DFT results

InGaZnO4 (amorphous, quench rate = 3 K/ps), O atom (neighbours Zn at 1.93 Å (which has 4 O), Zn at 1.95 Å (4 O), In at 2.09 Å (4 O); 2.31 Å from the defect) at an O vacancy (charge +1; the missing O was bonded to 1 In, 1 Ga and 2 Zn; nearest metals Zn at 1.9 Å, Ga at 2.0 Å, In at 2.5 Å, Zn at 2.9 Å and Ga at 3.7 Å) / HSE06 on r²SCAN geometries (remark: not checked against measurements; a learned potential made the glass; this form is never the stable one in HSE06) / ¹⁷O isotropic hyperfine coupling constant -33.1 MHz / oxygen-17 principal hyperfine parameter A of smallest magnitude -22.8 MHz / oxygen-17 principal hyperfine parameter A of intermediate magnitude -23.1 MHz / principal ¹⁷O HFCC (largest in magnitude) -53.5 MHz